Calculated properties

Task: estimate the r2SCAN result for CoSbP in P2₁/c.
Answer: elastic modulus c46 -29.6 GPa